Simulation summary

Within HSE06, Ca₃Cu₄Si₂ (C2/m, monoclinic) is found to have an electronic density of states near the Fermi level (within about 0.4 eV) of 0.332 states/eV per atom.
Co substituting for Rh in RhSn (P-3m1) (1 in 18) was studied in r²SCAN, where its electronic density of states near the Fermi level (within about 0.4 eV) equals 0.405 states/eV per atom.
Within LDA, rock-salt InSe (Fm-3m) is found to have an electronic density of states near the Fermi level (within about 0.4 eV) of 0.435 states/eV per atom.
A neutral Ir vacancy (site 1 of 2) in Ir3Rh5 (Pmm2) (32-atom cell) was studied in r2SCAN+D3(BJ)+SOC, where its electronic density of states near the Fermi level (within about 0.4 eV) equals 1.164 states/eV per atom.